Simulation summary

Task: estimate the LDA result for a neutral zinc vacancy (V$_\text{Zn}$) in ZrZn$_3$ (P6$_3$/mmc) (supercell of 24 atoms).
Answer: D(E) averaged from about 0.4 eV below to about 0.4 eV above E$_F$ 0.453 states/eV per atom

Task: estimate the mBEEF result for bismuth replacing manganese (Bi$_\text{Mn}$) (next to 6 Te and 1 Ti) in Mn$_2$TiCrTe$_6$ (R3) (substitution level 1/8).
Answer: D(E) averaged from about 0.4 eV below to about 0.4 eV above E$_F$ 0.464 states/eV per atom, spin polarisation of the electronic states near the Fermi level 7.84 %, total spin moment per cell 7.375 μ_B and largest local spin magnetic moment μ$_{spin}$ 4.002 μ_B

Task: estimate the EV93 result for InGa3Al2Sb6 (P2).
Answer: D(E) averaged from about 0.4 eV below to about 0.4 eV above E$_F$ 0.375 states/eV per atom

Task: estimate the BEEF-vdW result for HgCoS$_2$ (R$\bar{3}$m).
Answer: D(E) averaged from about 0.4 eV below to about 0.4 eV above E$_F$ 0.492 states/eV per atom

Task: estimate the r²SCAN result for Zr6IrTeSe (P-62c).
Answer: D(E) averaged from about 0.4 eV below to about 0.4 eV above E$_F$ 0.624 states/eV per atom and mixing enthalpy with respect to P$\bar{6}$2m Zr$_6$IrTe$_2$ and P$\bar{6}$2m Zr$_6$IrSe$_2$ 13.12 meV/atom

Q: What does HSE06 give for TiCoGe (P31m)?
A: The D(E) averaged from about 0.4 eV below to about 0.4 eV above E$_F$ is 0.292 states/eV per atom, the spin polarisation of the electronic states near the Fermi level is 25.07 % and the largest local spin magnetic moment μ$_{spin}$ is 1.570 μ_B.

Q: What does HSE06 give for zinc replacing platinum (Zn$_\text{Pt}$) (5-fold site) in Sr$_3$Pt$_4$Ga$_7$ (P$\bar{1}$) (substitution level 1/8)?
A: The D(E) averaged from about 0.4 eV below to about 0.4 eV above E$_F$ is 0.351 states/eV per atom.

Q: What does r2SCAN+SOC give for hafnium replacing titanium (Hf$_\text{Ti}$) (site 5 of 5) in Ti$_7$VSi$_8$ (Pmmm) (with 7.14% hafnium)?
A: The D(E) averaged from about 0.4 eV below to about 0.4 eV above E$_F$ is 0.587 states/eV per atom.